Computed values

According to r²SCAN shifted to the HSE06 gap, SrCa2CdF8 in Pmmm has a long-wavelength limit of the optical refractive index n$_∞$ of 1.49, a clamped-ion dielectric permittivity ε(∞) of 2.23, an index of refraction n for 589 nm light of 1.50, a static electronic birefringence of 0.002, a birefringence Δn at 589 nm of 0.002 and an Abbe coefficient of 92. At the DFT-r2SCAN level, monoclinic In$_5$Zn$_2$Y$_4$ in P2/m, #10 shows a R(450 nm) of 52 %, a R(550 nm) of 53 %, a R(633 nm) of 52 % and a R(650 nm) of 52 %.